Within r2SCAN+rVV10 shifted to the HSE06 gap, BaGa2Te4 (Cccm) is found to have a real part of the refractive index for E ∥ a at 589 nm of 3.40, a refractive index for 589 nm light polarised parallel to the b-axis of 3.03 and an index of refraction along c at a wavelength of 589 nm of 3.07. K3Nb2O8Tm (P-3m1, trigonal) was studied in r2SCAN shifted to the HSE06 gap, where its ordinary index n_o at 589 nm (E ⊥ c) equals 1.78 and its index of refraction along c at a wavelength of 589 nm equals 1.86. As measured, BiO4V (C2/c) has a refractive index of 2.41 (at 671 nm, least principal value). BiO4V (C2/c, monoclinic) was studied in r2SCAN shifted to the HSE06 gap + SOC, where its refractive index at 589 nm for light polarized at 20° to a equals 2.13, its refractive index for 589 nm light polarised parallel to the b-axis equals 2.31 and its principal index of refraction at λ = 589 nm with vibration direction 38° from c equals 2.33. Within r2SCAN+rVV10 shifted to the HSE06 gap, Br8CsScZn2 (R-3, rhombohedral) is found to have an ordinary index n_o at 589 nm (E ⊥ c) of 1.96 and an index of refraction along c at a wavelength of 589 nm of 1.97. Within r2SCAN shifted to the HSE06 gap, Li4Se4Sn (Pnma, orthorhombic) is found to have a real part of the refractive index for E ∥ a at 589 nm of 2.31, a refractive index for 589 nm light polarised parallel to the b-axis of 2.41 and an index of refraction along c at a wavelength of 589 nm of 2.48. Within r2SCAN+rVV10 shifted to the HSE06 gap, Bi2InS4Cl (C2/m) is found to have a 589 nm index of refraction with vibration direction approximately normal to (100) of 3.23, a principal index of refraction at λ = 589 nm with vibration direction 6° from c of 3.36 and a refractive index for 589 nm light polarised parallel to the b-axis of 3.40. Within r2SCAN shifted to the HSE06 gap, CsLiCrO4 (P21/c) is found to have a 589 nm index of refraction with vibration direction approximately normal to (100) of 1.88, a principal index of refraction at λ = 589 nm with vibration direction 4° from c of 1.89 and a refractive index for 589 nm light polarised parallel to the b-axis of 1.90. CsF8NbTl2 (P2/m, monoclinic) was studied in r2SCAN shifted to the HSE06 gap, where its refractive index at 589 nm for light polarized at 33° to a equals 1.61, its principal index of refraction at λ = 589 nm with vibration direction 37° from c equals 1.65 and its refractive index for 589 nm light polarised parallel to the b-axis equals 1.66. Within r2SCAN+rVV10 shifted to the HSE06 gap, TlLaSeS (R3m) is found to have an ordinary index n_o at 589 nm (E ⊥ c) of 2.86 and an index of refraction along c at a wavelength of 589 nm of 2.87. AuS6Y3 (P-1, triclinic) was studied in r2SCAN shifted to the HSE06 gap, where its refractive index at 589 nm for light polarized at 34° to a equals 2.55, its principal refractive index at 589 nm (45° from b) equals 3.60 and its refractive index at 589 nm in another direction 45° from the b axis equals 3.81. DyNa2S4Y (P2/m, monoclinic) was studied in r2SCAN shifted to the HSE06 gap, where its index of refraction at 589 nm for light polarized perpendicular to the ab-plane equals 2.22, its real part of the refractive index for E ∥ a at 589 nm equals 2.36 and its refractive index for 589 nm light polarised parallel to the b-axis equals 2.36. Within r2SCAN+rVV10 shifted to the HSE06 gap, CuSeTl (P4/nmm, tetragonal) is found to have an ordinary index n_o at 589 nm (E ⊥ c) of 4.32 and an index of refraction along c at a wavelength of 589 nm of 4.35. Within r2SCAN+U+rVV10 shifted to the HSE06 gap, Cl7KMo2O2 (C2/c, monoclinic) is found to have a real part of the refractive index for E ∥ a at 589 nm of 1.93, a refractive index for 589 nm light polarised parallel to the b-axis of 2.00 and an index of refraction at 589 nm for light polarized perpendicular to the ab-plane of 2.05. CaGeSe2 (Pmn2_1, orthorhombic) was studied in r2SCAN+rVV10 shifted to the HSE06 gap, where its real part of the refractive index for E ∥ a at 589 nm equals 4.50, its refractive index for 589 nm light polarised parallel to the b-axis equals 3.51 and its index of refraction along c at a wavelength of 589 nm equals 3.89. Within r2SCAN+rVV10 shifted to the HSE06 gap, C10H7ClO (Pna2_1, orthorhombic) is found to have a real part of the refractive index for E ∥ a at 589 nm of 2.07, a refractive index for 589 nm light polarised parallel to the b-axis of 2.14 and an index of refraction along c at a wavelength of 589 nm of 1.75. Within r2SCAN+rVV10 shifted to the HSE06 gap, Br4NbOTl (C2, monoclinic) is found to have a refractive index for 589 nm light polarised parallel to the b-axis of 2.39, a 589 nm index of refraction with vibration direction approximately normal to (100) of 2.62 and a principal index of refraction at λ = 589 nm with vibration direction 5° from c of 3.25.